Calculated properties

hydrolysis of the Si–C bond in Si(CH2SiH3)(OH)2-CH2SiH3 (a cluster model of SiC or SiCO) by water in aqueous solution, in neat water with 3 additional explicit waters, direct route without adduct formation; PBE0-D3(BJ)/SMD//B3LYP-D4 (remark: this method missed its lab check); Gibbs energy barrier at 25 °C (largest rise from the reactants or any minimum reached first) 181.7 kJ/mol; log10 of the Eyring rate per bond in s⁻¹ (25 °C, in pure water) -19.0
amorphous indium-gallium oxide (1:1 In:Ga), O atom (bonded to 2 In and 1 Ga at 1.90 to 2.12 Å), defect-free, melt-quenched sample 1; r2SCAN with semicore states (remark: such values missed their lab check; a learned potential made the glass); quadrupole coupling C_Q of ¹⁷O 4.56 MHz
a (110) superlattice of rutile TiO2 and GeO2, 1 and 3 cation planes in turn, stress-free, space group Pmm2, the ideal rutile cell's axes a ≤ b; GGA-PBEsol (remark: not checked against measurements; functionals disagree on whether it's polar; undoped rutile TiO2 comes out much too soft); mean polar displacement of Ti along a 0.000 Å; mean polar displacement of Ti along b 0.000 Å; mean polar displacement of Ti along c 0.035 Å
m-HfO2, W substitutional on Hf paired with a H interstitial defect, charge -1, C1 symmetry, atom: the defect's H, with 1 W as neighbours; r²SCAN; on-site force constant (stiffest axis, with all other atoms held) 17.8 eV/Å²; on-site force constant (middle axis, with all other atoms held) 5.35 eV/Å²; on-site force constant (softest axis, with all other atoms held) 1.97 eV/Å²; harmonic zero-point energy with H less that with D 74 meV